Crystal	Space group	System	Functional	Remark	Lowest zone-center optical phonon frequency (negative if imaginary) [cm^-1]
hexagonal boron nitride	P-6m2	at 0.5 GPa	rev-vdW-DF2	-	52.43
orthorhombic ordered GaP0.25As0.5Sb0.25	Pmm2	-	GGA-PBEsol	-	55.39
rhombohedral In5Sb4Bi	R3m	-	GGA-PBEsol	-	20.72
cubic ordered Sc0.75In0.25N	Pm-3m	at 5 GPa	MACE-MPA-0 (machine-learned potential)	-	165.4
orthorhombic Ti2CdPb	Pmmm	(001) plane strained biaxially by +1.5%	WC	-	69.06
trigonal ordered CdS0.5Se0.5	P3m1	at 1 GPa	Stillinger-Weber (force field)	-	85.45
InAlTe3	P63/mmc	-	PET-OMAD-S (machine-learned potential)	-	-79.44
trigonal ordered Hf0.5Ti0.5S2	P-3m1	(0001) plane strained biaxially by -2%	rev-vdW-DF2	-	34.94
SnGe4Si	P3m1	-	GGA-PBE	-	47.12
tetragonal bismuth	P4/nmm	at 4.5 GPa	DFT-LDA	-	26.46
tetragonal CsReSe4	I41/amd	-	GGA-PBE	-	-25.26
Sb2Se8I	I422	-	PET-MAD-S 1.6 (machine-learned potential)	-	-82.73
orthorhombic ordered Hf0.5Zr0.25Ti0.25N	Pmm2	-	PET-MAD-S 1.6 (machine-learned potential)	-	107.2
orthorhombic TaSbO5	Cmcm	-	CHGNet 0.3.0 (machine-learned potential)	-	44.29
tetragonal MnCoPt3Ni3	P-4m2	-	PET-OMat-S (machine-learned potential)	-	86.30
nickel oxide	-	sheet, biaxial strain ε_∥ = -1%	GGA-PBE	doubtful	206.3
cubic Cu2AuIn	F-43m	at 4 GPa	SevenNet-l3i5 (machine-learned potential)	-	87.25
O3-sodium cobalt oxide	-	under uniaxial strain of +2% in the [1-100] direction	GGA-PBEsol	-	194.6
orthorhombic HfF2I2	Cmmm	at 0.5 GPa	PET-OMAD-S+D3(BJ) (machine-learned potential)	-	34.66
tetragonal SmRh2InBi	I4mm	-	PET-OMat-S (machine-learned potential)	-	42.90
PtTe2	-	sheet	PW91	-	125.1
tetragonal SrAg2Si2	I4/mmm	(001) plane strained biaxially by +1%	PET-OMAD-S (machine-learned potential)	-	81.32
tetragonal ZrSi5N8	I-4	with the lattice vectors of GeSi5N8	GFN1-xTB (tight binding)	-	97.90
L12 PdCu3	-	-	GGA-PBE	-	153.5